First-principles data

* Sc3NiPd2 (space group P4/mmm): r2SCAN meta-GGA computed band gap 0.00 eV
* (NH4)4HgBr6 (space group P4/mnc): HSE06 hybrid DFT computed band gap 3.23 eV
* C3H6N4O5 (space group P21/c): HSE06 hybrid DFT computed band gap 5.18 eV
* orthorhombic ordered Sn₀.₅Ge₀.₅S (space group Pmn2₁): HSE06 hybrid DFT computed band gap 1.30 eV
* monoclinic MgNi₂(PO₄)₂ (space group C2/c): HSE06 hybrid DFT computed band gap 4.77 eV
* monoclinic KAgMoBr₆ (space group C2/c): r2SCAN+U+rVV10 computed band gap 0.34 eV
* monoclinic Rb₂SbClF₆ (space group C2/m): HSE06 hybrid DFT computed band gap 3.85 eV
* Ag4Sn3Se8 (space group R-3m): r2SCAN+rVV10 computed band gap 0.00 eV
* rhombohedral Tl₆UO₁₂ (space group R-3): HSE06 hybrid DFT computed band gap 1.42 eV
* Ni2PdB (space group Cmcm): r2SCAN meta-GGA computed band gap 0.00 eV
* cubic Rb₂LiAlCl₆ (space group Fm-3m): HSE06 hybrid DFT computed band gap 5.50 eV
* NaVO2(IO3)2·H2O (space group P21): HSE06 hybrid DFT computed band gap 4.42 eV